Calculations on Ru3Hf2Sb2 in R3m with r2SCAN with spin-orbit coupling yield a ΔSO (r2SCAN+SOC) of 0.062 eV, a VBM spin splitting (r2SCAN) of 8 meV, a r2SCAN spin splitting at the conduction band minimum of 15 meV and a r2SCAN VBM valley splitting of 0.000 meV.

Calculations on double perovskite AlSr2SbO6 with r2SCAN with spin-orbit coupling yield a ΔSO (r2SCAN+SOC) of 0.019 eV, a VBM spin splitting (r2SCAN) of 0.000 meV, a Rashba parameter at the VBM (r2SCAN) of 0.00 eV Å, a r2SCAN spin splitting at the conduction band minimum of 0.000 meV and a r2SCAN Rashba coefficient αR at the CBM of 0.00 eV Å.

Calculations on ZnTe in F-43m with r2SCAN with spin-orbit coupling yield a ΔSO (r2SCAN+SOC) of 0.869 eV, a VBM spin splitting (r2SCAN) of 0.000 meV, a r2SCAN spin splitting at the conduction band minimum of 0.000 meV, a r2SCAN Rashba coefficient αR at the CBM of 0.00 eV Å and a r2SCAN VBM valley splitting of 0.000 meV.

With r2SCAN with spin-orbit coupling, we obtain for SnHgLi2Te4 in I-4 a ΔSO (r2SCAN+SOC) of 0.794 eV, a VBM spin splitting (r2SCAN) of 1 meV, a Rashba parameter at the VBM (r2SCAN) of 0.09 eV Å, a single-axis spin fraction at the valence band edge in r²SCAN of 50 % and an overall weight of one spin axis in the VB-edge spin texture with the r2SCAN meta-GGA of 50 %.

Calculations on chalcopyrite In0.5Ga0.5P with r2SCAN with spin-orbit coupling yield a ΔSO (r2SCAN+SOC) of 0.091 eV, a VBM spin splitting (r2SCAN) of 0.000 meV, a Rashba parameter at the VBM (r2SCAN) of 0.03 eV Å, a r2SCAN spin splitting at the conduction band minimum of 0.000 meV and a r2SCAN Rashba coefficient αR at the CBM of 0.00 eV Å.

With r2SCAN with spin-orbit coupling, we obtain for CdHgGeTe4 in I-4 a ΔSO (r2SCAN+SOC) of 0.770 eV, a VBM spin splitting (r2SCAN) of 3 meV, a Rashba parameter at the VBM (r2SCAN) of 0.33 eV Å, a r2SCAN spin splitting at the conduction band minimum of 2 meV and a r2SCAN Rashba coefficient αR at the CBM of 0.31 eV Å.

With r2SCAN with spin-orbit coupling, we obtain for MgBeGeSe4 in I-4 a ΔSO (r2SCAN+SOC) of 0.389 eV, a VBM spin splitting (r2SCAN) of 17 meV, a Rashba parameter at the VBM (r2SCAN) of 0.29 eV Å, a single-axis spin fraction at the valence band edge in r²SCAN of 50 % and a r2SCAN spin splitting at the conduction band minimum of 0.000 meV.

With r2SCAN with spin-orbit coupling, we obtain for stannite ZnCu2SiTe4 in I-42m a ΔSO (r2SCAN+SOC) of 0.514 eV, a VBM spin splitting (r2SCAN) of 0.000 meV, a Rashba parameter at the VBM (r2SCAN) of 0.15 eV Å, a r2SCAN spin splitting at the conduction band minimum of 21 meV and a r2SCAN Rashba coefficient αR at the CBM of 0.54 eV Å.